{"compound": "Hf3TiO8", "space_group": "Immm", "system": "(010) surface, 10.0 Å film", "method": "MACE-MPA-0 (machine-learned potential)", "specific surface energy [J/m²]": 0.9}